DFT results

Within HSE06, Zn and Zr co-doped wurtzite AlN (8.33% and 8.33% of cation sites, respectively) (fully relaxed, single Al₄₀Zn₄Zr₄N₄₈ SQS) (remark: the same calculation in r2SCAN+rVV10 missed its lab check) is found to have a high-frequency dielectric constant perpendicular to the c axis of 4.54 and a high-frequency dielectric constant parallel to the c axis of 4.79.

(O₂)_i in a-InZnO (In:Zn = 1:2) (at a site beside a void where it rests at charge 0 as a triplet O2 molecule, with O bonded to no metal, and O bonded to Zn at 2.34 Å, Zn at 2.44 Å) was studied in HISS (remark: a learned potential made the glass; not checked against measurements, and a related check on crystals missed; one site in one model; includes a lasting rearrangement of the glass), where its (0/2-) defect level below the bottom of the conduction band equals 0.95 eV and its (0/-) defect level below the bottom of the conduction band equals 1.29 eV.

The reaction H2O(g) → O(surface) + H2(g) on O adsorbed on clean Rh(100), coverage 27.9 nm⁻² (1.15 nm² supercell) was studied in r²SCAN+rVV10 (remark: this method missed its lab check; a rebuilt layer, which a real surface needn't reach; its electronic state is in doubt), where its integral reaction energy at this coverage, averaged from zero coverage equals 0.89 eV.

Within r2SCAN, K at an Ta site in a-TaN (averaged over the different sites) (remark: not checked against measurements; a learned potential made the glass; some hops differ from the host atom's; some hops don't start from their lowest state; only 2 sites gave a value; sites were chosen for an easy hop of the host's atom) is found to have a binding energy to a neighboring Ta vacancy (positive = attractive) of 1.56 eV.

gaseous MoCp(CO)(NO)⁺ (doublet, cation of: carbonyl(cyclopentadienyl)(nitrosyl)molybdenum) was studied in ωB97X-D3(BJ), where its shortest centre–ligand Mo–C bond distance equals 2.108 Å, its maximum centre-to-ligand Mo–C distance equals 2.360 Å, its Mo–N separation equals 1.799 Å, its carbon–molybdenum–cyclopentadienyl angle equals 119 °, its angle C-Mo-N equals 90 ° and its ∠Cp–Mo–N equals 122 °.

The reaction Ga(CO)* + CO(g) → Ga(CO)2* at a top Ga atom (originally bonded to 3 F and 2 O) on fluorinated beta-Ga₂O₃(010), 11.6 F/nm² (1.37 nm² supercell) was studied in rev-vdW-DF2//r²SCAN+rVV10 (remark: not checked against measurements; a state may be metastable; the surface is metastable, as it has a lower form), where its ligand uptake energy (negative = exothermic) equals 0.32 eV.

an isolated pair of neutral B and Au atoms (lowest electronic state found, relative to the separate atoms) was studied in scalar-relativistic LDA (remark: not checked against measurements), where its interatomic potential at 1.1 Å equals 22.39 eV, its interatomic potential at 1.2 Å equals 11.47 eV, its interatomic potential at 1.3 Å equals 4.671 eV, its interatomic potential at 1.4 Å equals 0.440 eV, its interatomic potential at 1.5 Å equals -2.142 eV and its interatomic potential at 1.6 Å equals -3.651 eV.

Within ωB97M-V//r²SCAN+rVV10, the reaction C4H9S* → C4H8 + SH* at a full inhibitor layer of butanethiol (bound by BuSH → C4H9S* + H*; 0.7 per nm²) on dried a-SiO₂ substrate with strained Si exposed at the surface and free OH at 1.4 groups/nm² (surface cell area 1.45 nm²) (remark: r2SCAN+rVV10 missed its lab check on layers' densities and losses; one patch of a glass that a learned potential made; the slab has a lower form) is found to have an activation energy (E_act) of 2.58 eV, a reaction energy to the adsorbed products of 0.89 eV, a ΔE_rxn to the separated products of 1.35 eV and an E_des of the gaseous product of 0.46 eV.

Si-N acid hydrolysis in SiH(NH₂)₂-NHSiH₃ (cluster model of H-rich nitride or polysilazane, etchant: H₃O⁺, solvent: water) (3 extra explicit H2O, [etchant] = 1 M, associative pathway) was studied in r²SCAN-D4/SMD//B3LYP-D4 (remark: this method missed its lab check; the change with temperature is unreliable; probably overstates the barrier, as another protonated group would leave first; another path, with a much lower barrier, may be taken instead; ωB97M-V's Si-N barriers are far below those from measured etch rates), where its log10 of the Eyring rate constant per bond (s⁻¹) at 80 °C and 1 M etchant equals 5.9 and its log10 of the Eyring rate constant per bond (s⁻¹) at 160 °C and 1 M etchant equals 6.8.

a near-interface O vacancy with incorporated NH in model 2 of the a-SiO₂/a-InGaZnO₄ stack (within non-crystalline InGaZnO₄, 6.6 Å from interface no. 1) was studied in r2SCAN (remark: one site in one model; shallow levels aren't counted; the passivant doesn't stay bonded at the defect), where its equilibrium trap charge state with E_F at E_v of a-InGaZnO₄ equals 1 e and its q(E_F = E_CBM), a-InGaZnO₄ equals 0.00 e.

Within HSE06-D3(BJ)//r²SCAN+rVV10 with a CCSD(T) cluster correction, the reaction SiH3CH3(g) + H* → SiH2CH3* + H2(g) (exchange with a surface group; the two bonds swap partners) at a surface Ge atom next to Ge on (2×1) phase of H-capped Si(001) (cell area 2.36 nm²) (remark: not checked against measurements) is found to have a ΔE‡ relative to the adsorbed reactants of 2.37 eV, a transition-state energy relative to the separated reactants of 2.06 eV, a back-reaction barrier from the surface-bound products of 2.42 eV and an effective activation barrier E_eff (maximum height of any state above any preceding state, desorption included) of 2.37 eV.

layered hexagonal Al₀.₆₇Sc₀.₃₃N co-doped with 8.33 cat% Mg and 8.33 cat% Hf, held flat (fully relaxed, single Al₂₄Sc₁₆Hf₄Mg₄N₄₈ SQS) was studied in r²SCAN+rVV10 (remark: the same calculation in HSE06 missed its lab check), where its calculated bandgap (counting any defect levels) equals 1.49 eV.

Nb-N cleavage by F⁻(aq) in NbO(OH)₂-NHNbO(OH)₂ (oxidized Nb nitride surface, cluster model) (extra explicit waters: 3, etchant: 1 M, path: new group binds to the metal first) was studied in ωB97M-V/SMD//B3LYP-D4 (remark: this method missed its lab check; includes the metal's uptake of water; the metal may hold too few waters; forms with a further bridge, which can be much lower, were left out), where its E_elec(RC) rel. to isolated reactants equals -147.7 kJ mol⁻¹, its electronic energy of TS1 (Nb–F bond formation) relative to the isolated reactants equals -147.2 kJ mol⁻¹, its electronic energy ΔE of the intact-bond intermediate with a new non-aqua ligand on the metal, measured from the isolated reactants equals -191.0 kJ mol⁻¹ and its electronic energy ΔE of the product complex referenced to the free reactants equals -221.3 kJ mol⁻¹.

Within rev-vdW-DF2//r²SCAN+rVV10, C2H2 adsorbed on a free monolayer of MoS2 (coverage 0.72 per nm², intact) (remark: not checked against measurements) is found to have a binding energy to the surface (negative if bound) of -0.15 eV.

Within r²SCAN + Landauer transport, the asymmetric 77° grain boundary (3 -1 0)/(1 1 0) in δ-Ni2Si (remark: this method missed its lab check on pure metals' clean boundaries; may depend on the cell's size; may not be converged) is found to have a specific resistance (resistance × area) of 1.45 fΩ m², an average reflection probability R for electrons incident from the (3 -1 0) grain of 48.2 %, an average reflection probability R for electrons incident from the (1 1 0) grain of 50.4 % and a Landauer conductance per unit area of 0.3397 ×10¹⁵ S/m².

Within PBEsol + Landauer transport, Ti segregated at the fcc Al Σ5 (310)[001] symmetric tilt GB (substitutional (Al replaced), solute loading 0.99 atoms per nm²) (remark: the same calculation in r2SCAN missed its lab check on pure metals' clean boundaries; the solute hardly binds there; the solute's site lies off the boundary plane; may not be converged) is found to have a Δγ_GB (specific resistance change from the clean GB) of 0.114 fΩ m², a specific resistance (resistance × area) of 0.432 fΩ m², a mean electron reflectance of 39.5 % and a Landauer conductance per unit area of 0.9162 ×10¹⁵ S/m².

The reaction Cl* + H* → HCl(g) (recombinative desorption; both atoms leave one Si atom) with both atoms from the first of two neighbouring top atoms that aren't dimerised (SiH-Cl and SiH-H) on Si(001)-2×1:H (otherwise fully H-covered) at +1.5% in-plane strain (2.44 nm² supercell) was studied in r²SCAN+rVV10 (remark: this method missed its lab check on barriers), where its forward reaction barrier, E_a,fwd equals 2.72 eV and its reverse barrier height with respect to the products in their adsorbed state equals 0.49 eV.

Within ωB97X-D3(BJ), gaseous Mo(N2)⁻ (sextet, anion of: (dinitrogen)molybdenum) is found to have a zero-point vibrational energy of 0.160 eV.

Sr₄Ti₃O₁₀ (Ruddlesden-Popper) ((001) film at +1% biaxial strain, space group Fmm2) was studied in r²SCAN+rVV10 (remark: not checked against measurements), where its Ti effective coordination number equals 5.9, its maximum Ti displacement from the ideal position equals 0.07 Å and its maximum O displacement from the ideal position equals 0.06 Å.

Within r2SCAN, As on C's site next to interstitial H in C [Fd-3m] (charge 0, C3v symmetry, local vibrational mode: the highest of 2, mainly a stretch of As-H) is found to have a Δω_harm (H→D at the defect) of -810.1 cm^-1 and a ν(H)/ν(D) (harmonic, H → D at the defect) of 1.404.

the reaction CH3CHCHC* → CH2CHCHC* + H* on Al/Rh-terminated RhAl(110) was studied in optB88-vdW//rev-vdW-DF2 (remark: the same calculation in rev-vdW-DF2 missed its lab check; the barrier may be far too high, as the path may not begin at the reactant's lowest pose), where its transition-state energy relative to the adsorbed reactant equals 0.85 eV.

the gas-phase dissociation CH3CHF → CHF + CH3 (parent molecule: 1-fluoroethyl radical) was studied in r²SCAN-D4//ωB97X-D3(BJ) (remark: not checked against measurements), where its ΔE_diss(0 K) equals 3.88 eV.

Within r²SCAN+rVV10, polar orthorhombic (Pca21) HfO2 with Ce on 18.8% of the cation sites (stress-free, one quasi-random Hf26Ce6O64 cell, uniform polarization reversal with the polar and spacer layers swapping roles) (remark: not checked against measurements; another path to the same state is lower) is found to have a ΔE_sw (switching barrier) of 75.4 meV per formula unit.

Sb on Al's site in α-Al2O3 [R-3c] (net spin 0 μB at charge +2 and 1 μB at charge +1) was studied in HSE06 (remark: one charge is never the lowest (negative U)), where its mass-weighted structural difference ΔQ = (Σ m_i ΔR_i²)^½ between charge states +2 and +1 equals 2.27 amu^½ Å and its maximum ionic displacement between the +2 and +1 charge states equals 0.19 Å.

An O atom (bonded to 2 Si at 1.63 to 1.66 Å with an angle of 130°; 3.4 Å from the defect's centre; 0.8 Å into the amorphous SiO2 from the interface) at a Si dangling bond (backed by two Si and one Ge) (charge 0; spin moment 1 μB; 0.8 Å into the Si0.5Ge0.5 from the interface) in a stack of SiO₂ on (001)-oriented Si₀.₅Ge₀.₅ strained to match the silicon lattice was studied in HSE06 (remark: one small model of the interface; the alloy is an ordered stand-in), where its IAO-derived net atomic charge q(O) in the ground state equals -0.89 e.

Within HSE06, Hf on In's site next to Li on Zn's site in InGaZnO4 [P2/m] (with its cations ordered, in its lowest form at each charge) (remark: not checked against measurements) is found to have a minimum principal component of the elastic dipole tensor for q = 0 (positive = expansive) of -5.6 eV, a second-largest principal component of the elastic dipole tensor for charge state 0 (positive if the defect expands the lattice) of -4.5 eV and a largest principal value of the elastic dipole tensor in charge state 0 (positive for lattice expansion) of -1.7 eV.

a single gas-phase pair of neutral P and Hf atoms (lowest electronic state found, relative to the separated-atom limit) was studied in scalar-relativistic CCSD(T) (remark: not checked against measurements; lacks spin-orbit coupling, which matters here), where its interatomic potential at 0.9 Å equals 191.9 eV, its interatomic potential at 1 Å equals 121.2 eV, its interatomic potential at 1.1 Å equals 76.87 eV, its interatomic potential at 1.4 Å equals 19.83 eV, its interatomic potential at 1.5 Å equals 11.83 eV and its interatomic potential at 1.6 Å equals 6.324 eV.

Within HSE06, a Ge dangling bond (backed by two Ge and one Si) near the interface of SiO2 on relaxed Si0.25Ge0.75(001) (0.5 Å into the Si0.25Ge0.75 from interface 2, total charge +1, reaction: Ge-H + H in a bond of the channel → bare Ge + H2) (remark: one path at one site in one model; this method missed its lab check) is found to have a transition-state energy relative to an isolated neutral dangling bond, gas-phase H₂ and a hole at the valence-band maximum of Si₀.₂₅Ge₀.₇₅ of 1.13 eV and a relative energy of the final state (zero = isolated neutral dangling bond + H₂ gas + hole at E_V of Si₀.₂₅Ge₀.₇₅) of 0.36 eV.

MnP-type nickel monosilicide [Pnma] (r2SCAN-relaxed structure, b < a < c) was studied in LAK + Boltzmann transport with a constant mean free path (remark: not checked against measurements), where its relative resistivity change in a transverse magnetic field (orbital effect, averaged over three axes, B times mean free path of 100 T nm) equals 1.1 %, its relative resistivity change in a transverse magnetic field (orbital effect, averaged over three axes, B times mean free path of 1000 T nm) equals 26 %, its longitudinal orbital magnetoresistance Δρ/ρ at Bℓ = 100 T nm, averaged over three axes equals 0.34 % and its longitudinal orbital magnetoresistance Δρ/ρ at Bℓ = 1000 T nm, averaged over three axes equals 8.2 %.

an extra ruthenium atom in phosphosilicate glass with a 1:8 P-to-Si ratio (charge +2, Fermi level at the gap centre, ⟨lowest-energy site⟩ averaged over the simulation cells) was studied in PBEsol on r²SCAN geometries (remark: not checked against measurements; the glass is a bond-switching model), where its solution energy with bulk ruthenium as the reference state equals 6.76 eV and its solution energy relative to an isolated Ru atom equals -1.00 eV.

Within rev-vdW-DF2, N(CH3)2 adsorbed on Al/Ni-terminated NiAl(110) precovered with 6.4 O per nm² (0.94 nm² cell) (remark: the search may have missed a lower arrangement of the layer) is found to have a net charge of the adsorbed species by Bader analysis of -0.80 e, a ΔΦ (after minus before adsorption) of -0.69 eV and a highest-frequency harmonic mode of the adsorbate of 3057 cm^-1.

Mo* on Si-terminated tetragonal MoSi₂(112) with additional Si preadsorbed at a coverage of 7.3 nm⁻² (supercell area of 1.24 nm²) was studied in RPBE//rev-vdW-DF2 (remark: the same calculation in rev-vdW-DF2 missed its lab check on clean surfaces; the search may have missed a lower arrangement of the layer), where its formation energy relative to Mo(s) equals -0.10 eV and its ΔΔE_ads vs. clean surface (positive = weaker binding) equals -0.57 eV.